First-principles data

LDA predicts that MgCdTe2 (I-42d) has a formation enthalpy of -0.6 eV atom⁻¹. rSCAN predicts that beryllium-site lithium (LiBe) (site 3 of 3) in Al4Fe2Be5 (C2/m, monoclinic) (1 in 15) (remark: doubtful: it includes the strain energy of another functional's geometry) has a ΔE_sub of 1.1 eV. PBE predicts that ordered Ba0.75Ca0.25TiO3 (Im-3m, cubic) (remark: doubtful: the cell and its end members may not have kept one structure) has an excess enthalpy over a mechanical mixture of Pm-3m BaTiO3 and Pm-3m CaTiO3 of 8.391 meV atom⁻¹. PBEsol predicts that a neutral Ti vacancy in HfTi2N3 (P-3m1) (24-atom cell, from the pure elements) has a defect formation enthalpy ΔHf of 3.7 eV. PBE gives the (010) surface of Fe2SbAsS2 (Pc) (11.6 Å film) (remark: doubtful) an ionization energy of 4.7 eV. PBE predicts that Cd3Li (Pm-3m, cubic) (remark: doubtful) has an atomic volume of 21 Å³ per atom. PBEsol predicts that germanium triphosphide (R-3m, rhombohedral) has a formation enthalpy of -0.1 eV atom⁻¹. PBE predicts that the (11-20) surface of AlB2P2As (P3m1) (3.5 Å film) has a surface energy σ of 0.6 J/m^2. PBEsol gives the neutral phosphorus vacancy (VP) (next to 4 Ti and 2 Zr) in a sheet of ordered Zr0.5Ti1.5Te2P (20-atom cell) a separation of the outermost nuclei along the surface normal of 6.397 Å, a mean outward relaxation of the nearest neighbours around the defect of 0.036 Å and a max. displacement of host atoms of 0.114 Å. r²SCAN gives Cd2Mg2S3Te (Pm) an atomic volume of 26 Å³ per atom. r²SCAN gives Ta2MoWO11 (R3m) (remark: doubtful: it includes the strain energy of another functional's geometry) an excess enthalpy over a mechanical mixture of R-3m Ta2Mo2O11 and R-3m Ta2W2O11 of 0.226 meV atom⁻¹. LDA predicts that the (11-20) surface of Cd2SeTe (P3m1) (6.7 Å film) has an E_vac − E_CBM of 3.9 eV. PBEsol predicts that the (11-20) face of NiPt2CoSi2 (R3m, rhombohedral) (5.7 Å film) has a magnetic moment per atom of 0.1 μB per atom. LAK predicts that palladium-site cadmium (CdPd) (site 1 of 3) in alpha-Pd3Mg (I4/mmm, tetragonal) (4.17% Cd) (remark: doubtful) has a DOS near EF (about ±0.4 eV) of 0.544 states/eV per atom. PBE gives a 2D form of ordered InTe0.25Se0.5S0.25 (Cm, monoclinic) (1 layer) a computed direct band gap of 1.427 eV. PET-OMat-S (machine-learned potential) gives NiLiSSe (P3m1, trigonal) an atomic volume of 16 Å³ per atom. As measured, Co (Fm-3m) has a mean surface energy of 2.282 J/m² (high temperature, near melting point). EAM (force field) predicts that the (001) surface of Co (Fm-3m) (13.9 Å film) has a surface energy σ of 2.5 J/m^2. LDA predicts that TiGeSi (P2/c) (remark: doubtful: it includes the strain energy of another functional's geometry) has a formation enthalpy of -0.5 eV atom⁻¹. PBEsol gives selenium-site antimony (SbSe) in ordered CaTe0.75Se0.25 (Pm-3m, cubic) (1 in 4) (remark: doubtful: the moment doesn't fit the electron count, so bands are partly filled on this k-mesh) a net spin magnetisation per cell of 0.774 μ_B and a max. atomic spin moment ms of 0.171 μ_B. r2SCAN+rVV10 predicts that a sheet of 3R-WS2 (R3m) (4 layers) (remark: doubtful) has an E_vac − E_CBM of 4.0 eV. PBE predicts that the (111) face of molybdenum (Im-3m, cubic) (7.3 Å film) has a mean NN distance of 2.595 Å, a geometric slab thickness excluding atomic radii of 5.941 Å and a shortest nearest-neighbor distance of 2.501 Å. PBEsol gives SnPbSSe (R3m, rhombohedral) a cell parameter a of 4.179 Å, a cell length c of 20.48 Å, a calculated density of 7.027 g/cm^3, a mean NN distance of 2.919 Å and an avg. distance from Se to its 6 NNs of 2.997 Å. r²SCAN predicts that the (10-10) surface of Ta2NbC3 (P-3m1) (13.7 Å film) has a DOS near EF (about ±0.2 eV) of 0.259 states/eV per atom. PBE+D3(BJ) predicts that a sheet of ZrSeTe (P-3m1) (3 layers) (remark: doubtful) has an E_vac − EF of 4.9 eV.